Computed values

r2SCAN ΔSCF on HSE06 geometries run on amorphous In3GaZn2O8 with an amorphous Al2O3 overlayer, Al atom (bonded to 4 O at 1.74 to 1.76 Å; 4.3 Å into the amorphous Al2O3 from the interface) in a stack (remark: atoms' shifts narrowly missed their lab check; one small model of the interface; the frozen core made Al's shifts 12% off in test molecules) finished: aluminum 2p binding energy minus its average over the interior of the amorphous Al2O3 layer = -0.50 eV
a collision-limit estimate on CCSD(T)//PBE0-D3(BJ) run on gas-phase reaction AlCl2(NiPr2) → AlCl2 + NiPr2 (remark: not checked against measurements) finished: log₁₀ of the upper-bound high-pressure-limit rate coefficient in s⁻¹ at 200 °C = -22.5, log₁₀ of the upper-bound high-pressure-limit rate coefficient in s⁻¹ at 300 °C = -15.1, log₁₀ of the upper-bound high-pressure-limit rate coefficient in s⁻¹ at 400 °C = -9.8
LC-ωPBE-D3(BJ)/SMD//B3LYP-D4 run on aqueous Si(OH)3-CH2SiH3 + H2O reaction (Si–C cleavage, cluster model of SiC or SiCO), 4 further explicit waters, in pure water, associative path (remark: this method missed its lab check; the change with temperature is unreliable) finished: log10 of the pseudo-first-order Eyring rate constant per bond in s⁻¹ at 80 °C in pure water = -17.2, log10 of the pseudo-first-order Eyring rate constant per bond in s⁻¹ at 160 °C in pure water = -13.7
r2SCAN run on Al2 Lu1 (space group Fd-3m, cubic), Al vacancy (V_{Al}) finished: relaxation volume in a 96-site supercell = -2.9 Å^3
transition-state theory with Eckart tunneling on r2SCAN-D4//ωB97X-D3(BJ) run on gas-phase reaction CH3CH2SH + cyclo[OSiH2OSiH2OSiH2OSiH2] → CH3CH2SSiH2OSiH2OSiH2OSiH2OH, second reactant: a molecular model of a siloxane ring of four Si; surface modeled: silica (remark: not checked against measurements) finished: common logarithm of the high-pressure limiting rate coefficient in cm³ molecule⁻¹ s⁻¹ at 100 °C = -32.5, common logarithm of the high-pressure limiting rate coefficient in cm³ molecule⁻¹ s⁻¹ at 200 °C = -29.0, common logarithm of the high-pressure limiting rate coefficient in cm³ molecule⁻¹ s⁻¹ at 300 °C = -26.6, common logarithm of the high-pressure limiting rate coefficient in cm³ molecule⁻¹ s⁻¹ at 400 °C = -25.0
RPBE//rev-vdW-DF2 run on Ni(Me-amd)2 adsorbed on Ni/Si-terminated NiSi(111), Me-amd: N,N'-dimethylacetamidinate (remark: the same calculation in rev-vdW-DF2 missed its lab check on binding energies) finished: harmonic free energy of adsorption at 10 Pa and 200 °C = -0.50 eV, harmonic free energy of adsorption at 10 Pa and 300 °C = -0.13 eV, harmonic free energy of adsorption at 10 Pa and 400 °C = 0.24 eV
a collision-limit estimate on ωB97M(2)//PBE0-D3(BJ) run on the gas-phase reaction SnMe2(NH2)2 → SnMe2(NH2) + NH2 (remark: not checked against measurements) finished: log₁₀ of the upper-bound high-pressure-limit rate coefficient in s⁻¹ at 200 °C = -17.2, log₁₀ of the upper-bound high-pressure-limit rate coefficient in s⁻¹ at 300 °C = -11.0, log₁₀ of the upper-bound high-pressure-limit rate coefficient in s⁻¹ at 400 °C = -6.7
rev-vdW-DF2//r2SCAN+rVV10 run on acetic acid adsorbed on bare monoclinic ZrO2(-111), coverage 0.75 per nm², intact (remark: at best metastable, as a reacted form is lower in r2SCAN+rVV10) finished: adsorption energy E_ads (negative = exothermic) = -1.30 eV